compound & symmetry & case & method & result \\
\hline
NaTiNBr & No. 160 & point defect S_Br, 14.3% S & DFT (PBEsol) & density of states within about 0.4 eV of the Fermi level 0.429 states/eV per atom; spin polarisation near the Fermi level 9.47 %; net spin moment of the cell 1.326 μB; largest spin moment on one atom 0.250 μB \\
V₃IrO₈ & No. 10 & - & BLYP & density of states within about 0.4 eV of the Fermi level 0.522 states/eV per atom; spin polarisation near the Fermi level 61.64 %; largest spin moment on one atom 0.859 μB \\
TiPt3Si4 & Pm & Zn substituting for Si (site 2 of 4), 1 in 16 & DFT (PBE) & density of states within about 0.4 eV of the Fermi level 0.504 states/eV per atom \\
Cu2In2HfSnO8 & Imm2 & - & rSCAN & density of states within about 0.4 eV of the Fermi level 0.223 states/eV per atom; spin polarisation near the Fermi level -63.51 %; largest spin moment on one atom 0.163 μB \\
SrCu₄As₂ & No. 166 & - & DFT (PBEsol) & density of states within about 0.4 eV of the Fermi level 0.255 states/eV per atom \\
Nb₂AlC MAX phase & - & under -0.75% of biaxial strain in the (0001) plane (on the ordered crystal's own axes) & DFT (PBE) & density of states within about 0.4 eV of the Fermi level 0.362 states/eV per atom \\
Ni3AgCu2Sn2 & Cmmm & neutral Sn vacancy (site 1 of 2), 32-atom cell & r2SCAN meta-GGA & density of states within about 0.4 eV of the Fermi level 0.510 states/eV per atom \\
TiNbCuAl₅ & No. 123 & point defect Ta_Nb, 1 in 4 & LAK & density of states within about 0.4 eV of the Fermi level 0.624 states/eV per atom \\